First-principles data

1. interstitial C atom close to the interface between SiO₂ and 4H-SiC(112̄0), 0.7 Å into the amorphous SiO2 from interface 2, bonded to 1 C + 1 O at charge +2, bonded to 1 C + 1 O + 1 Si at charge -2: hybrid DFT (HSE06) (remark: one site in one model; this method missed its lab check) isotropic O-17 hyperfine coupling constant of the atom with the largest spin density, charge state +1 -34.4 MHz
2. Cu_Ga near the a-Al₂O₃/a-InGa₃Zn₂O₈ interface, site in the amorphous InGa₃Zn₂O₈ film, 0.4 Å off interface 1, CN = 4 (O): hybrid DFT (HSE06) (remark: one site in one model; its depth differs with its charge; this method missed its lab check) isotropic O-17 hyperfine coupling constant of the atom with the largest spin density, charge state +3 -51.7 MHz
3. Ge on Hf's site near the interface of monoclinic HfO2(001) on amorphous SiO2, site bonded to 7 O atoms, 0.5 Å on the monoclinic HfO₂ side of interface 2: hybrid DFT (HSE06) (remark: one site in one model; this method missed its lab check) isotropic O-17 hyperfine coupling constant of the atom with the largest spin density, charge state +1 -46.6 MHz
4. In_Hf near the a-HfO₂/a-InGa₃Zn₂O₈ interface, site in the amorphous HfO₂ film, 1.8 Å off interface 1, CN = 6 (O): hybrid DFT (HSE06) (remark: one site in one model; this method missed its lab check) isotropic O-17 hyperfine coupling constant of the atom with the largest spin density, charge state 0 -47.9 MHz
5. interstitial O near SiO₂-covered polar faces of GaN, 6.2 Å into the amorphous SiO2 from interface 1, the Ga face, (0001), of GaN against SiO2, bonded to 1 O + 1 Si at charge +1, bonded to 1 Ga + 1 Si at charge -2: hybrid DFT (HSE06) (remark: one site in one model; its depth differs with its charge; this method missed its lab check) isotropic O-17 hyperfine coupling constant of the atom with the largest spin density, charge state -1 -46.3 MHz